Simulation summary

NbCr (Pm-3m) | GGA-PBEsol | elastic constant C44 40.99 GPa | Poisson's ratio (Hill average) 0.368 | longitudinal speed of sound in a polycrystal 6.061 km/s | transverse speed of sound in a polycrystal 2.769 km/s | elastic Debye temperature 382.5 K
Zr5CN4 (Immm, no. 71), point defect B_i (q = 0), calculated in a cell of 30 atoms | r2SCAN meta-GGA | largest shift of a host atom 0.367 Å